{"formula": "Ca2Al3GaTe8", "sg": "C2, #5", "xc": "HSE", "computed direct band gap [eV]": 2.907}